Computed values

- amorphous SiO2 with 4.1 OH per nm², 1,3-diisopropylimidazol-2-ylidene adsorbed, 1.45 nm² cell: optB88-vdW//r2SCAN+rVV10 (remark: not checked against measurements; one patch of a glass that a learned potential made; the slab has a lower form) molecular adsorption energy (negative if bound) -1.89 eV